When an arsenic substitutional on silicon (next to 3 Co and 1 Ni) in rhombohedral TaCoNiSi3 in R3m, no. 160 (1 out of 12) is calculated with PBEsol, the substitution energy is 0.80 eV. When a carbon substitutional on silicon in γ-nickel orthosilicate (1 out of 4) is calculated with HSE06 (remark: doubtful: it includes the strain energy of another functional's geometry), the substitution energy is 7.04 eV. We ran PET-MAD-S 1.6 (machine-learned potential) on Si substituting for Al (6-fold site) in Ba3Mg2Al7 in R-3m (1 in 28) and found that its substitution energy is 0.12 eV. When a bromine substitutional on oxygen (site 3 of 4) in tetragonal Ba4Zr3O10 in I4/mmm, no. 139 (1 out of 20) is calculated with r2SCAN+rVV10 (remark: doubtful), the substitution energy is 4.22 eV. We ran PBEsol on Te substituting for As (site 1 of 4) in Ga8As5Sb3 in Pmm2 (1 in 10) (remark: doubtful) and found that its substitution energy is 0.51 eV. We ran LDA on an antimony substitutional on selenium (site 2 of 3) in monoclinic Ge4SSe3 in Pc, no. 7 (1 out of 12) (remark: doubtful: it includes the strain energy of another functional's geometry) and found that its substitution energy is 1.40 eV. We ran r2SCAN+rVV10 on an antimony substitutional on zinc (site 2 of 2) in rhombohedral Zn2SiO4 (zinc silicate) in R-3, no. 148 (1 out of 12) and found that its substitution energy is 3.98 eV. We ran PBEsol on Ag substituting for Na in NaHf2N3 in P-3m1 (1 in 4) and found that its substitution energy is 2.29 eV. We ran LDA on a bismuth substitutional on iridium (site 2 of 2) in tetragonal FeIr3 in P4/mmm, no. 123 (1 out of 24) (remark: doubtful: it includes the strain energy of another functional's geometry) and found that its substitution energy is 2.41 eV. We ran PBEsol on In substituting for Hf in HfSnS4 in Imma (1 in 4) and found that its substitution energy is 3.99 eV. We ran PET-OMat-S (machine-learned potential) on a gold substitutional on palladium in tetragonal La2Pd2O5 in P42/m, no. 84 (1 out of 8) and found that its substitution energy is 1.33 eV. We ran optB86b-vdW on a bismuth substitutional on copper in stannite-type CZTS (1 out of 10) (remark: doubtful: it includes the strain energy of another functional's geometry) and found that its substitution energy is 2.35 eV. When a chlorine substitutional on sulfur (site 1 of 3) in trigonal HfSnS3Te in P3m1, no. 156 (1 out of 12) is calculated with rVV10, the substitution energy is 0.09 eV. When a lithium substitutional on silver in orthorhombic CaAg2In5 in Immm, no. 71 (1 out of 6) is calculated with PBEsol, the substitution energy is -0.26 eV. When Hf substituting for Nb (site 2 of 4) in VNb4O12 in P1 (1 in 8) is calculated with PBEsol (remark: doubtful: two programs disagree under PBEsol), the substitution energy is -1.79 eV. We ran HSE06 on Rb substituting for Sr (6-fold site) in Sr3SiO5 in P4/ncc (1 in 12) (remark: doubtful: it includes the strain energy of another functional's geometry) and found that its substitution energy is 4.97 eV. When an aluminum substitutional on gallium in orthorhombic Y3GaO in Cmcm, no. 63 (1 out of 6) is calculated with PBEsol, the substitution energy is 0.61 eV. When an yttrium substitutional on tin in atokite (Pd3Sn) (1 out of 8) is calculated with r2SCAN+D3(BJ)-ATM, the substitution energy is -1.34 eV. When Au substituting for Pd in Zr3PtPd2Al3 in P31m (1 in 6) is calculated with r2SCAN+rVV10, the substitution energy is 0.06 eV. When an antimony substitutional on palladium in cubic Pd3In7 in Im-3m, no. 229 (1 out of 12) is calculated with AM05 (remark: doubtful: it includes the strain energy of another functional's geometry), the substitution energy is 2.40 eV. We ran optB86b-vdW on a gold substitutional on palladium in tetragonal SrPdGe3 in I4mm, no. 107 (1 out of 5) (remark: doubtful: it includes the strain energy of another functional's geometry) and found that its substitution energy is 0.71 eV. When a bismuth substitutional on manganese (site 1 of 2) in orthorhombic Cs2Mn3Se4 in Ibam, no. 72 (1 out of 12) is calculated with r2SCAN+rVV10 (remark: not the ground state; doubtful: it includes the strain energy of another functional's geometry), the substitution energy is 2.46 eV. When a rubidium substitutional on potassium in tetragonal KTlCl2 in P4/mmm, no. 123 (1 out of 8) is calculated with PBEsol+D3(BJ) (remark: doubtful: it includes the strain energy of another functional's geometry), the substitution energy is -0.02 eV. We ran HSE06 on Sb substituting for Se in a sheet of ZrSn2Se6 (1 in 24) and found that its substitution energy is 1.67 eV.